DFT results

formula & symmetry & system & theory & remark & result \\
\hline
intermetallic YAgAl & P-6m2, hexagonal & - & LDA & - & density of states within about 0.2 eV of the Fermi level 0.574 states/eV per atom \\
In3AlN4 & Pm & Hg substituting for Al (site 1 of 2), 1 in 4 & r²SCAN & - & lattice constant a 5.576 Å; lattice constant b 3.468 Å; lattice constant c 12.08 Å; mean distance from the doped site to its 4 nearest neighbours 2.279 Å; change in volume per atom 3.074 % \\
Ba$_{3}$In$_{2}$O$_{4}$S$_{2}$(101) surface & I4/mmm, tetragonal & 8.4 Å film & HISS & - & computed band gap 2.10 eV \\
ordered Mg$_{0.25}$Zn$_{0.75}$O(010) surface & P2$_{1}$/m, monoclinic & 4.5 Å film & r²SCAN & - & electron affinity 4.59 eV \\
Ti3TaN & Pm-3m & neutral Ti vacancy, 40-atom cell & GGA-PBEsol & - & density of states within about 0.4 eV of the Fermi level 0.770 states/eV per atom \\
PdPb2 & I4/mcm & (100) surface, 17.2 Å film & HISS & - & density of states within about 0.2 eV of the Fermi level 0.427 states/eV per atom \\
V15Co & Cmmm & neutral V vacancy (site 2 of 7), 32-atom cell, Co-rich & PET-OMat-S (machine-learned potential) & - & formation energy 2.63 eV \\
SbAs$_{3}$ & Fdd2, orthorhombic & - & r²SCAN+D3(BJ) & - & mean distance from As to its 6 nearest neighbours 2.894 Å \\
AsSeCl & P6$_{3}$mc, hexagonal & atomically thin sheet, 3 layers & r²SCAN+D3(BJ) & - & mean distance to the nearest neighbour 2.623 Å; height between the outermost atoms 15.34 Å; mean spacing of the layers 6.127 Å \\
ZrSe2I2 & P-1 & - & LDA & doubtful: it includes the strain energy of another functional's geometry & formation energy -1.12 eV per atom \\
Sn3Br2I4 & P-3m1 & Se substituting for Br, 25% Se & BEEF-vdW & doubtful & net spin moment of the cell 0.440 μB; largest spin moment on one atom 0.166 μB \\
Mg6W3O14N & P1 & far pair & GGA-PBEsol & - & net spin moment of the cell 2 μB; largest spin moment on one atom 0.584 μB \\